DFT results

Within PET-OMat-S (machine-learned potential), Al5PdY (P4/mmm) is found to have a volume per atom of 18.5 A^3/atom.